Calculations on substitutional molybdenum on the indium site (MoIn) in bixbyite In2O3 [#206] (most stable configuration of each charge state) with HSE06 hybrid DFT (remark: not checked against measurements) yield a relaxation volume (charge +1, Fermi level at the valence band top) of -4.2 Å³ and a relaxation volume (charge +1, Fermi level at the conduction band bottom) of 1.8 Å³.